Calculated properties

Formula & Space group & System & Theory & Strain energy [meV atom⁻¹] & σ$_{uniaxial}$ (tensile > 0) [GPa] \\
\hline
orthorhombic Ga$_{5}$N$_{2}$P$_{2}$As & Imm2, no. 44 & ε_[010] = -1%, uniaxial & PBEsol & 0.868 & -1.652 \\